Simulation summary

SrScPd2Al in I-4m2 by HSE12s+SOC → density of states within about 0.2 eV of the Fermi level 0.532 states/eV per atom
SrAu2Cu in R-3m by SevenNet-l3i5 (machine-learned potential) → elastic constant C44 18.04 GPa, Poisson's ratio (Hill average) 0.347, longitudinal speed of sound in a polycrystal 3.032 km/s, transverse speed of sound in a polycrystal 1.467 km/s, elastic Debye temperature 171.9 K
zinc-blende Si0.5Sn0.5, Ga substitutional on Sn, site fraction 1/16 by r²SCAN → lattice constant a 5.985 Å, mean distance from the doped site to its 4 nearest neighbours 2.441 Å, change in volume per atom -1.482 %
PtSeTe in C2/m, Sb substitutional on Te, site fraction 1/12 by N12 → density of states within about 0.4 eV of the Fermi level 0.350 states/eV per atom
FeB-type ZrGe(001), 13.4 Å thick layer by r²SCAN → mean distance to the nearest neighbour 2.719 Å, distance between the film's outermost nuclei 11.93 Å, shortest distance between two atoms 2.658 Å
Ti4CuBi2(101) in I4/mcm, 10.9 Å thick layer by HSE06 → calculated band gap 0.00 eV
CuFeSb in P4/nmm, (100) surface, 3.8 Å film by PBEsol → density of states within about 0.2 eV of the Fermi level 0.690 states/eV per atom, spin polarisation near the Fermi level 2.96 %, largest spin moment on one atom 2.413 μB
ScCu4ZnAl2 in P4/mmm, Cd substitutional on Al (8-fold site), site fraction 1/8 by vdW-DF-cx → density of states within about 0.4 eV of the Fermi level 0.379 states/eV per atom